Computed values

formula  space group  system  method  result
Re2 S3 Se1  P3m1  -  optB88-vdW  near-Fermi-level density of states (DOS, window half-width ≈ 0.2 eV) 0.943 states/eV per atom
body-centered cubic Nb  -  -  DFT (LDA)  near-Fermi-level density of states (DOS, window half-width ≈ 0.2 eV) 1.497 states/eV per atom; mean magnitude of the group velocity on the Fermi surface 5.691 10⁵ m/s
Cu$_2$MnPbTe$_4$  I-42m  at p = 4 GPa  DFT (PBE)  near-Fermi-level density of states (DOS, window half-width ≈ 0.2 eV) 0.362 states/eV per atom; spin polarization near the Fermi level 39.94 %; largest on-site spin moment 3.482 μB
Ni2B  I4/mcm  -2% biaxial strain in the (100) plane  DFT (PBE)  near-Fermi-level density of states (DOS, window half-width ≈ 0.2 eV) 0.637 states/eV per atom; total energy per atom referenced to zero strain 8.538 meV per atom
PbSi3C2Ge2  P3m1  at 15 GPa  GFN1-xTB (tight binding)  near-Fermi-level density of states (DOS, window half-width ≈ 0.2 eV) 0.209 states/eV per atom
Li$_3$In  Fm-3m  -  DFT (PBE)  near-Fermi-level density of states (DOS, window half-width ≈ 0.2 eV) 0.404 states/eV per atom; mean magnitude of the group velocity on the Fermi surface 8.397 10⁵ m/s; polycrystalline shear modulus in the Voigt-Reuss-Hill approximation 14.67 GPa; Young's modulus E in the Hill approximation 36.80 GPa; elastic stiffness coefficient c$_{11}$ 32.63 GPa; elastic stiffness coefficient c$_{12}$ 21.11 GPa
CrB-type CuZr  -  -1.5% (100) biaxial strain  DFT (PBEsol)  near-Fermi-level density of states (DOS, window half-width ≈ 0.2 eV) 0.957 states/eV per atom; mean magnitude of the group velocity on the Fermi surface 2.480 10⁵ m/s; total energy per atom referenced to zero strain 4.919 meV per atom; half-trace of the in-plane stress tensor (compression negative) -2.696 GPa
Zr2Pd3AlCl2  I-4m2  -  PBE+D3(BJ)  near-Fermi-level density of states (DOS, window half-width ≈ 0.2 eV) 0.517 states/eV per atom
Nb$_3$MoO$_6$  R3  -  DFT (LDA)  near-Fermi-level density of states (DOS, window half-width ≈ 0.2 eV) 0.668 states/eV per atom
ordered Ba$_{0.5}$Sr$_{0.5}$TaO$_3$  Amm2  with the lattice vectors of BaSrRu$_2$O$_6$  DFT (PBE)  near-Fermi-level density of states (DOS, window half-width ≈ 0.2 eV) 0.272 states/eV per atom
Ca3Hf3Al2C2  P-4m2  +1% uniaxial strain along [110], other dimensions held  revTPSS  near-Fermi-level density of states (DOS, window half-width ≈ 0.2 eV) 0.338 states/eV per atom
Ti4CN3  C2/m  +0.75% biaxial strain in the (001) plane  DFT (r2SCAN)  near-Fermi-level density of states (DOS, window half-width ≈ 0.2 eV) 0.368 states/eV per atom; total energy per atom referenced to zero strain 1.926 meV per atom; half-trace of the in-plane stress tensor (compression negative) 4.604 GPa
ordered Cr$_2$Ga$_{0.5}$Al$_{0.5}$C  P-6m2  -1% (0001) biaxial strain  WC  near-Fermi-level density of states (DOS, window half-width ≈ 0.2 eV) 0.823 states/eV per atom
SnPbGe2  Pmm2  -2.4% biaxial strain in the (100) plane, other dimensions held  DFT (PBE)  near-Fermi-level density of states (DOS, window half-width ≈ 0.2 eV) 0.153 states/eV per atom
Nb3Ir  Pm-3n  -  AM05  near-Fermi-level density of states (DOS, window half-width ≈ 0.2 eV) 0.642 states/eV per atom
TiNbN$_2$  P4/mmm  -  DFT (PBE)  near-Fermi-level density of states (DOS, window half-width ≈ 0.2 eV) 0.498 states/eV per atom